- SrMn2O3 in P-3m1: r2SCAN+U, quasi-harmonic to first order directionally averaged coefficient of linear thermal expansion αL at room temperature from r2SCAN+U 14.8 ppm/°C, mean linear thermal expansion coefficient from 300 to 1000 K calculated with r2SCAN+U 16.0 ppm/°C, r2SCAN+U Grüneisen parameter γ at room temperature 2.01, isochoric thermal pressure coefficient γV at room temperature from r2SCAN with a Hubbard U correction 5.67 MPa/K
- Li2MnSi2O6 in Fdd2: r2SCAN+U, quasi-harmonic to first order directionally averaged coefficient of linear thermal expansion αL at room temperature from r2SCAN+U 8.0 ppm/°C, mean linear thermal expansion coefficient from 300 to 1000 K calculated with r2SCAN+U 10.5 ppm/°C, r2SCAN+U Grüneisen parameter γ at room temperature 0.73, isochoric thermal pressure coefficient γV at room temperature from r2SCAN with a Hubbard U correction 1.72 MPa/K
- CaMn3O4 in Pm-3m: r2SCAN+U, quasi-harmonic to first order directionally averaged coefficient of linear thermal expansion αL at room temperature from r2SCAN+U 15.0 ppm/°C, mean linear thermal expansion coefficient from 300 to 1000 K calculated with r2SCAN+U 16.2 ppm/°C, r2SCAN+U Grüneisen parameter γ at room temperature 2.11, isochoric thermal pressure coefficient γV at room temperature from r2SCAN with a Hubbard U correction 6.40 MPa/K
- CuBe3AlO5 in R3m: r2SCAN+U, quasi-harmonic to first order directionally averaged coefficient of linear thermal expansion αL at room temperature from r2SCAN+U 5.2 ppm/°C, mean linear thermal expansion coefficient from 300 to 1000 K calculated with r2SCAN+U 7.9 ppm/°C, r2SCAN+U Grüneisen parameter γ at room temperature 1.01, isochoric thermal pressure coefficient γV at room temperature from r2SCAN with a Hubbard U correction 3.11 MPa/K, coefficient of linear thermal expansion (CLTE) in the a direction at room temperature calculated with r²SCAN+U 5.7 ppm/°C, αb at room temperature from r2SCAN+U 5.7 ppm/°C
- Pt2TiO6 in Pnma: r2SCAN+U, quasi-harmonic to first order directionally averaged coefficient of linear thermal expansion αL at room temperature from r2SCAN+U 4.0 ppm/°C, mean linear thermal expansion coefficient from 300 to 1000 K calculated with r2SCAN+U 5.4 ppm/°C, r2SCAN+U Grüneisen parameter γ at room temperature 0.49, isochoric thermal pressure coefficient γV at room temperature from r2SCAN with a Hubbard U correction 1.25 MPa/K
- Tm2Mo2O7 in P1: r2SCAN+U, quasi-harmonic to first order directionally averaged coefficient of linear thermal expansion αL at room temperature from r2SCAN+U 3.0 ppm/°C, mean linear thermal expansion coefficient from 300 to 1000 K calculated with r2SCAN+U 4.1 ppm/°C, r2SCAN+U Grüneisen parameter γ at room temperature 0.52, isochoric thermal pressure coefficient γV at room temperature from r2SCAN with a Hubbard U correction 1.38 MPa/K
- MgAl2TiO6 in R3: r2SCAN+U, quasi-harmonic to first order directionally averaged coefficient of linear thermal expansion αL at room temperature from r2SCAN+U 6.9 ppm/°C, mean linear thermal expansion coefficient from 300 to 1000 K calculated with r2SCAN+U 8.8 ppm/°C, r2SCAN+U Grüneisen parameter γ at room temperature 1.42, isochoric thermal pressure coefficient γV at room temperature from r2SCAN with a Hubbard U correction 4.33 MPa/K
- Mo2Si2O7 in C2/m: r2SCAN+U, quasi-harmonic to first order directionally averaged coefficient of linear thermal expansion αL at room temperature from r2SCAN+U 1.8 ppm/°C, mean linear thermal expansion coefficient from 300 to 1000 K calculated with r2SCAN+U 3.0 ppm/°C, r2SCAN+U Grüneisen parameter γ at room temperature 0.39, isochoric thermal pressure coefficient γV at room temperature from r2SCAN with a Hubbard U correction 0.92 MPa/K
- TiTaO4 in P-421m: r2SCAN+U, quasi-harmonic to first order directionally averaged coefficient of linear thermal expansion αL at room temperature from r2SCAN+U 3.5 ppm/°C, mean linear thermal expansion coefficient from 300 to 1000 K calculated with r2SCAN+U 4.6 ppm/°C, r2SCAN+U Grüneisen parameter γ at room temperature 0.85, isochoric thermal pressure coefficient γV at room temperature from r2SCAN with a Hubbard U correction 2.34 MPa/K
- Li4MoO5 in P-1: r2SCAN+U, quasi-harmonic to first order directionally averaged coefficient of linear thermal expansion αL at room temperature from r2SCAN+U 24.9 ppm/°C, r2SCAN+U Grüneisen parameter γ at room temperature 1.56, isochoric thermal pressure coefficient γV at room temperature from r2SCAN with a Hubbard U correction 5.41 MPa/K
- pyroxmangite (MnSiO3) in P-1: r2SCAN+U, quasi-harmonic to first order directionally averaged coefficient of linear thermal expansion αL at room temperature from r2SCAN+U 6.7 ppm/°C, mean linear thermal expansion coefficient from 300 to 1000 K calculated with r2SCAN+U 7.9 ppm/°C, r2SCAN+U Grüneisen parameter γ at room temperature 0.77, isochoric thermal pressure coefficient γV at room temperature from r2SCAN with a Hubbard U correction 1.87 MPa/K
- CuCrO2 in P63/mmc: r2SCAN+U, quasi-harmonic to first order directionally averaged coefficient of linear thermal expansion αL at room temperature from r2SCAN+U 4.9 ppm/°C, mean linear thermal expansion coefficient from 300 to 1000 K calculated with r2SCAN+U 6.4 ppm/°C, r2SCAN+U Grüneisen parameter γ at room temperature 0.80, isochoric thermal pressure coefficient γV at room temperature from r2SCAN with a Hubbard U correction 2.26 MPa/K, coefficient of linear thermal expansion (CLTE) in the a direction at room temperature calculated with r²SCAN+U 7.0 ppm/°C, αb at room temperature from r2SCAN+U 7.0 ppm/°C